formula; space group; system; functional; remark; formation energy [eV]
PtIn6; P4/mmm; neutral missing Pt atom (V_{Pt}), 28-atom cell, Pt-rich; WC; doubtful: it includes the strain energy of another functional's geometry; 1.31